Computed values

We ran GGA-PBEsol on Nb<sub>6</sub>Cu<sub>7</sub> (R-3m, no. 166) (on the lattice of Nb6Pt7) and found that its net magnetization is 0.08 μB per atom.